{"formula": "Ta₈Ir", "sg": "I4/mmm", "xc": "HSE12s", "density of states within about 0.2 eV of the Fermi level [states/eV per atom]": 0.772}
{"formula": "WMoSTe₃", "sg": "P3m1", "case": "S-site Sb (next to 3 Mo), 1 in 6", "xc": "vdW-DF3-opt2", "theoretical gap between filled and empty levels [eV]": 0.000}
{"formula": "dipalladium trioxide (Pd₂O₃)", "sg": "Cmmm", "case": "neutral vacant Pd site (site 2 of 3), 30-atom cell, Pd-rich", "xc": "SevenNet-0 (machine-learned potential)", "defect formation energy [eV]": 1.52}
{"formula": "Ti4MnCo5", "sg": "P4/mmm", "xc": "SevenNet-0 (machine-learned potential)", "shear modulus (Hill average) [GPa]": 28.81, "Young's modulus (Hill average) [GPa]": 80.55, "elastic constant C11 [GPa]": 141.3, "elastic constant C12 [GPa]": 117.3, "elastic constant C13 [GPa]": 129.6, "elastic constant C33 [GPa]": 170.1}
{"formula": "MnSn₄Te₅", "sg": "I4", "xc": "TM", "remark": "not the ground state", "largest spin moment on one atom [μB]": 4.229}
{"formula": "InGa₅P₆", "sg": "Pmm2", "xc": "r²SCAN+D4", "mean electronic relative permittivity": 9.503, "long-wavelength refractive index (mean over directions)": 3.083}
{"formula": "Ca₂Ir₂GeSi", "sg": "P4mm", "case": "neutral H at an interstitial site, 24-atom cell", "xc": "TM", "density of states within about 0.4 eV of the Fermi level [states/eV per atom]": 0.428}
{"formula": "ZrNi2In5", "sg": "I4/mmm", "case": "(100) surface, 8.6 Å film", "xc": "LDA", "remark": "doubtful: it includes the strain energy of another functional's geometry", "surface energy [J/m2]": 1.39}
{"formula": "ordered MoSe₀.₅Te₁.₅", "sg": "Cm", "xc": "v2-sregTM", "hole mass (harmonic mean over directions) [m_e]": 1.429}
{"formula": "SrMg₂Au(110) surface", "sg": "Cmcm", "case": "8.2 Å film", "xc": "PBEsol", "theoretical band gap [eV]": 0.00}
{"formula": "Fr₂ThAt₆", "sg": "Fm-3m", "case": "At-site Se, 1 in 24", "xc": "r²SCAN+rVV10", "theoretical widest gap near the Fermi level [eV]": 2.903, "theoretical gap between filled and empty levels [eV]": 0.000}
{"formula": "TiPd₅Sb", "sg": "P4/mmm", "case": "neutral vacant Ti site, 28-atom cell", "xc": "PBEsol", "density of states within about 0.4 eV of the Fermi level [states/eV per atom]": 0.335}
{"formula": "calcium ruthenium trioxide (CaRuO₃)", "sg": "P6₃22", "xc": "TPSS", "density of states within about 0.4 eV of the Fermi level [states/eV per atom]": 0.574}
{"formula": "ordered In₀.₈Al₀.₂Sb(100) surface", "sg": "I-4m2", "case": "4.6 Å film", "xc": "LDA", "electron affinity [eV]": 3.99}
{"formula": "FeIrCo₄", "sg": "Pmmm", "xc": "HSEsol", "remark": "not the ground state", "theoretical band gap [eV]": 0.00}
{"formula": "VMo4", "sg": "R-3m", "case": "(0001) surface, 4.5 Å film", "xc": "mBEEF", "density of states within about 0.2 eV of the Fermi level [states/eV per atom]": 1.229}
{"formula": "Ti₂AlO₅(001) surface", "sg": "Cmcm", "case": "14.5 Å film", "xc": "optPBE-vdW", "theoretical band gap [eV]": 0.00}
{"formula": "SrTi2O5", "sg": "C2", "case": "neutral Ti vacancy (site 3 of 3), 48-atom cell", "xc": "r²SCAN+D3(BJ)", "theoretical gap between filled and empty levels [eV]": 1.125}
{"formula": "zinc monoxide (ZnO)", "sg": "Pbca", "case": "(010) face, 9.6 Å film", "xc": "r²SCAN+D4", "ionization energy [eV]": 6.15, "experiment": "ZnO (P63mc): ionisation energy 7.3 eV (n-type, depends on adsorbed gases)"}
{"formula": "W₂Mo₃S₄Se₆", "sg": "Cm", "case": "neutral vacant S site (site 1 of 4), 30-atom cell, from the pure elements", "xc": "HSE06+D3(BJ)", "remark": "doubtful: it includes the strain energy of another functional's geometry", "defect formation energy [eV]": 3.87}
{"formula": "Ta₇Mo", "sg": "P2/m", "xc": "r²SCAN+SOC", "density of states within about 0.4 eV of the Fermi level [states/eV per atom]": 1.159}
{"formula": "InGa₂AlS₆(001) surface", "sg": "C2/c", "case": "12.4 Å film", "xc": "HSE06", "mean distance to the nearest neighbour [Å]": 2.276, "distance between the film's outermost nuclei [Å]": 11.94, "shortest distance between two atoms [Å]": 2.171}
{"formula": "Ti₃VAl₂N₂", "sg": "P3m1", "xc": "PBEsol", "lowest optical phonon at the zone centre (negative if imaginary) [cm⁻¹]": 105.9}
{"formula": "CaPdPtGe₂", "sg": "P4/nmm", "xc": "PBEsol", "remark": "without LO-TO splitting", "top optical phonon [cm-1]": 230}